Computed values

r²SCAN gives CaN₂Nb₂O₄Sr (I4mm, no. 107) a formation energy of -2.51 eV atom⁻¹.
PET-OMAD-S (machine-learned potential) gives Ag₂GaSnSr (Imm2, no. 44) a formation energy of -0.36 eV atom⁻¹.
GGA-PBEsol gives Cu₅Mg (R32, no. 155) a formation energy of -0.01 eV atom⁻¹.
mBEEF gives Cl₂HfI₄Rb₂ (C2/m, no. 12) (remark: doubtful: it includes the strain energy of another functional's geometry) a formation energy of -1.71 eV atom⁻¹.